PET-OMat-S (machine-learned potential) predicts that orthorhombic Al₄Pt₇Pd₅ (space group Amm2, No. 38) has a transverse speed of sound in a polycrystal of 2.134 km/s and an elastic Debye temperature of 289.5 K.
r2SCAN+D3(BJ)-ATM gives the (010) surface of Ca2ScOsO6 (space group P21/c) (8.4 Å film) (remark: not the ground state) a largest spin moment on one atom of 1.580 μB.
r2SCAN meta-GGA gives a (101̄1) slab of hexagonal La₂O₃ (space group P3̄m1, No. 164) (5.9 Å film) an electron affinity of 0.9 eV. In the lab, La2O3 (P-3m1) shows an electron affinity of 1.9 eV.
r2SCAN meta-GGA gives a Sc dopant on a Ba site (10-fold site) in tetragonal Ba₃SiO₅ (space group I4/mcm, No. 140) (1 in 12) a mean distance from the doped site to its 10 nearest neighbours of 2.841 Å and a change in volume per atom of 3.492 %.
PBEsol+D3(BJ)-ATM gives a (10-10) film of Sr6RhSb2 (about 8 Å thick (on the ordered crystal's own axes)) a density of states within about 0.2 eV of the Fermi level of 0.545 states/eV per atom.
GGA-PBEsol predicts that Zn2CdHgTe4 (space group I-42m) has an electron effective mass of 0.04 electron masses.
GGA-PBEsol predicts that a Cd dopant on a Bi site in hexagonal BiNiLa (space group P6₃/mmc, No. 194) (1 in 12) has a substitution energy of 1.6 eV.
r2SCAN+D3(BJ) gives a 2D form of monoclinic Bi₂SSeI₂ (space group Pm, No. 6) (3 layers) (remark: doubtful) an ionization energy of 6.0 eV.
HSE06 hybrid DFT gives a (1 0 0) slab of tetragonal Pb₂OF₂ (space group P4₂/nmc, No. 137) (8.2 Å film) a calculated smallest direct gap of 4.674 eV.
r2SCAN meta-GGA gives a neutral Au vacancy defect (site 2 of 4) in trigonal Sn₄CuAu₃ (space group P3̄m1, No. 164) (48-atom cell, from the pure elements) a formation energy of 0.5 eV.
r2SCAN meta-GGA gives a neutral Au vacancy defect in orthorhombic CuAu (space group Pmma, No. 51) (32-atom cell) a density of states within about 0.4 eV of the Fermi level of 0.279 states/eV per atom.
LDA (VWN) predicts that the (100) surface of EuCu2Si2 (space group I4/mmm) (4.0 Å film) (remark: doubtful: it includes the strain energy of another functional's geometry) has a surface energy of 1.6 J/m².
OFR2 gives AlB2 (space group P6/mmm) a density of states within about 0.4 eV of the Fermi level of 0.137 states/eV per atom.
HSE06 hybrid DFT predicts that Pb substituting for Al in Ti3Al (space group I4/mmm) (1 in 9) has a density of states within about 0.4 eV of the Fermi level of 0.650 states/eV per atom.
optB88-vdW predicts that Pb substituting for Bi in Ti6ZnBi (space group P-6m2) (1 in 6) (remark: doubtful: it includes the strain energy of another functional's geometry) has a substitution energy of 0.2 eV.
r2SCAN+SOC gives monoclinic PdNb (space group C2/m, No. 12) a volume of 16 Å³ per atom.
GGA-PBEsol gives trigonal GaIn₂As₂Sb (space group P3̄m1, No. 164) a lowest optical phonon at the zone centre (negative if imaginary) of 56.91 cm⁻¹.
r2SCAN meta-GGA predicts that a neutral Cl vacancy defect in cubic Cs₄Cl₃Br (space group Pm3̄m, No. 221) (32-atom cell, from the pure elements) has a formation energy of 4.7 eV.
mTASK gives a (1 0 0) slab of orthorhombic Ag₂BaGeS₄ (space group I222, No. 23) (10.0 Å film) (remark: doubtful: a label or description may not fit the structure that was computed) a calculated smallest direct gap of 2.532 eV.
HSE06 hybrid DFT gives a (101̄0) slab of trigonal GaRh₃Sc₂ (space group P3̄m1, No. 164) (11.4 Å film) a calculated band gap of 0.0 eV.
GGA-PBEsol gives a (1 0 0) slab of orthorhombic Hf₂BN (space group Cmcm, No. 63) (8.3 Å film) (remark: doubtful) a density of states within about 0.2 eV of the Fermi level of 0.486 states/eV per atom.
GGA-PBEsol gives a (0 1 0) slab of monoclinic CuSc₂Ge₂ (space group C2/m, No. 12) (6.0 Å film) a surface energy of 1.7 J/m².
DD-r2SCANH predicts that a Li dopant on a Hg site in monoclinic Zn₃HgS₃Te (space group Cm, No. 8) (1 in 4) (remark: doubtful) has a net spin moment of the cell of 0.000 μB and a largest spin moment on one atom of 0.158 μB.
HSE06 hybrid DFT gives tetragonal MoNbF₆ (space group P4/mmm, No. 123) a largest spin moment on one atom of 2.579 μB.